First-principles data

compound  case  method  remark  result
Cl-covered Si(001)-2×1, strained by +1.5% in its plane  reaction GeH4(g) + Cl* → H* + GeH3Cl(g) (exchange with a surface group; the two bonds swap partners) at a surface Si atom, 2.44 nm² cell  ωB97M-V//r2SCAN+rVV10 with a CCSD(T) cluster correction  not checked against measurements  reactant adsorption energy (negative if bound) -0.16 eV; E(separated products) − E(separated reactants) 0.25 eV; ΔE_rxn from the separated reactants to the adsorbed products, prior to desorption 0.02 eV; ΔE_des of the gaseous product 0.23 eV
α-cristobalite SiO2(101) with 4.9 single silanols per nm²  reaction Ge-O-H* + HfCl4 → Ge-O-HfCl3* + HCl (next cycle's ligand exchange; following O-H* + GeCl4 → O-GeCl3* + HCl and then O-GeCl3* + H2O → O-GeCl2(OH)* + HCl and then O-GeCl2(OH)* + H2O → O-GeCl(OH)2* + HCl and then O-GeCl(OH)2* + H2O → O-Ge(OH)3* + HCl; the grafted Ge is bonded to one O of the surface), 1.63 nm² cell  RPBE//r2SCAN+rVV10  not checked against measurements  reactant adsorption energy (negative if bound) -0.16 eV; E(separated products) − E(separated reactants) 0.27 eV; ΔE_rxn from the separated reactants to the separated products, at the most favourable site found 0.42 eV; ΔE_rxn from the separated reactants to the adsorbed products, prior to desorption 0.43 eV; ΔE_des of the gaseous product -0.17 eV